| formula | case | method | ¹⁷O isotropic hyperfine coupling constant [MHz] | anisotropic ¹⁷O hyperfine coupling constant b (A∥ = a + 2b) [MHz] | C_Q(¹⁷O) [MHz] | η | site spin magnetisation (Voronoi-cell integration) [electrons] | PAW-sphere s spin population of the atom [electrons] |
|---|---|---|---|---|---|---|---|---|
| m-HfO2 | substitutional Tc on the Hf site, charge +1, spin 1, about C1 symmetry, nucleus: O with 1 Tc at 1.99 Å and 2 Hf at 2.09 Å, 1.99 Å from the atom with the most spin | HSE06 hybrid DFT | -2.53 | -3.06 | -4.25 | 0.45 | 0.035 | 0.001 |